We ran PBEsol on a Mg dopant on a Na site (Mg$_\text{Na}$) in cubic NaO$_3$Cl (1 out of 8) and found that its substitutional energy is 1.75 eV.